trigonal LiSbTeO6 (P-31c, trigonal), element: Li; r2SCAN, harmonic; min. optical phonon freq. at Γ (DFT-r2SCAN, neg. if imag.) 34 cm⁻¹; ω_max(Γ) (r2SCAN, no LO-TO splitting) 698 cm⁻¹; r2SCAN minimum phonon frequency ω_min over cell-doubling modes (< 0 if imaginary) 24 cm⁻¹; phonon ω_min (r2SCAN, negative if imaginary, else 0) 0 cm⁻¹; r²SCAN maximum phonon frequency ω_max 732 cm⁻¹; ⟨ωph⟩ (r2SCAN) 396 cm⁻¹
triclinic V8O15 (P-1, triclinic); DFT (r2SCAN); incompressibility 204 GPa
hexagonal HfHoB4 (P6/mmm, hexagonal); DFT (r2SCAN); incompressibility 212 GPa
rhombohedral MnMgO3 (R-3, rhombohedral); Boltzmann equation in r2SCAN+U (remark: without scattering by spins); lattice thermal conductivity anisotropy κ_max/κ_min at 300 K (r2SCAN+U) 1.33; r2SCAN+U phonon thermal conductivity at 300 K in the direction of poorest heat conduction 18.34 W m⁻¹ K⁻¹; Tr(κph)/3 at 300 K from the phonon Boltzmann equation at the r2SCAN+U level 22.42 W m⁻¹ K⁻¹
La2SnO (P4/nmm); hybrid DFT (HSE06); crystallographic density Dx 5.61 g/cc; energy above the lowest-energy combination of other phases 143 meV atom⁻¹
tetragonal AlAg2BS4 (I-4, tetragonal); Boltzmann equation in r2SCAN; fractional contribution of intermode tunnelling to κph at T = 300 K from the phonon Boltzmann equation in r2SCAN 14.93 %; max-to-min anisotropy ratio of the phonon thermal conductivity at 300 K from r²SCAN BTE calculations 1.10; smallest principal value of the lattice thermal conductivity tensor at 300 K from the Boltzmann transport equation with r²SCAN 1.16 W m⁻¹ K⁻¹; average relative linewidth ⟨Γ/ω⟩ at 300 K from the r2SCAN phonon Boltzmann equation 3.72 %; mean κ_lat at T = 300 K obtained by solving the phonon Boltzmann equation with r2SCAN force constants 1.24 W m⁻¹ K⁻¹
tetragonal Ru3Hf2Y (P4/mmm, tetragonal); DFT (r2SCAN); formation energy per atom -0.70 eV per atom
wurtzite BP (P63mc); DFT (r2SCAN); crystallographic density Dx 2.97 g/cc; energy above the lowest-energy combination of other phases 14 meV atom⁻¹; cohesive energy 5.26 eV per atom; vs lab value: BP (F-43m): cohesive energy = 5.04 eV per atom (heats of formation); BP (cubic, F-43m): density = 2.9 g/cm³ (298 K)
ZrIrAl5 (P4/mmm); Eliashberg theory (on r2SCAN's linear response, with PBEsol's spin-orbit correction); Sommerfeld coefficient γ (r2SCAN, SOC-corrected where applicable) 7.43 mJ/(mol K²); anisotropic Eliashberg Tc (r2SCAN, with any spin-orbit correction) 0.4 K; λ 0.38; isotropic Eliashberg Tc 0.3 K; defect-free London length λL 45 nm; coherence length ξ of the defect-free superconductor from r2SCAN, with any correction for spin-orbit interaction 2655 nm
tetragonal Pr5Si4 (P41212, tetragonal), wavelength: 633, thickness: 10; PBEsol, for the best-conducting or the mean polarisation (remark: above a zero of ε1 at 0.98 eV that is too damped to count); lowest plasmon energy for the most conductive or the average polarisation 13.18 eV
wolframite indium orthoniobate, gap: HSE06, wavelength: 589, thickness: 500; r2SCAN with independent particles and HSE06's gap, at long wavelengths; static refractive index in the independent-particle approximation 2.13; zero-frequency birefringence at the independent-particle level 0.084
orthorhombic SnMg2Se4 (Pnma, orthorhombic); r2SCAN+rVV10; atomic volume 25.0 Å3/atom